DFT results

amorphous Ga-Zn oxide (Ga:Zn = 5:1), Ga atom (bonded to 4 O at 1.84 to 1.86 Å), defect-free, quenched sample 6; r2SCAN (remark: such values missed their lab check; a learned potential made the glass); ⁷¹Ga quadrupolar coupling constant C_Q 16.5 MHz; asymmetry ηQ of the quadrupole coupling tensor 0.15
amorphous gallium zinc oxide with an atomic Ga:Zn ratio of 1:1, Ga atom (bonded to 4 O at 1.82 to 1.90 Å) (the higher in coupling of 2 such), quenched structure 6, no defects; r2SCAN (remark: such values missed their lab check; a learned potential made the glass); ⁷¹Ga quadrupolar coupling constant C_Q 24.7 MHz; asymmetry ηQ of the quadrupole coupling tensor 0.55